AgLa2Sn3 (Cm) by AM05 -> D(E) averaged from about 0.2 eV below to about 0.2 eV above EF 0.586 states/eV per atom